- clean Ir(111), Ru atom (bonded to 4 O, and to Ir of the surface) of intact adsorbed RuO4, coverage 0.98 per nm²: r2SCAN ΔSCF on r2SCAN+rVV10 geometries (remark: not checked against measurements; at best metastable, as a reacted form is lower; less sure for a transition metal in a compound) ruthenium 3d5/2 core-electron binding energy shift (ΔCEBE) from Ru bonded to 4 O in gaseous RuO4, after addition of the work function of the surface without adsorbate -7.77 eV, Ru 3d5/2 binding-energy shift excluding final-state relaxation, with the pre-adsorption surface work function added (reference: Ru bonded to 4 O in gas-phase RuO4) -3.35 eV, relaxation contribution to the Ru 3d5/2 chemical shift relative to Ru bonded to 4 O in the free RuO4 molecule, after addition of the adsorbate-free substrate's work function -4.42 eV